First-principles data

Y3Al5O12 garnet, substitutional Br on the O site | DD-RSH-CAM | nearest-neighbour distance d_NN of Br (neighbour: O), charge +5: 1.69 Å | Br displacement from the ideal lattice site, charge state +5: 1.14 Å | nearest-neighbour distance d_NN of Br (neighbour: Al), charge +2: 2.50 Å | Br displacement from the ideal lattice site, charge state +2: 0.58 Å | nearest-neighbour distance d_NN of Br (neighbour: Al), charge +1: 2.31 Å | Br displacement from the ideal lattice site, charge state +1: 0.33 Å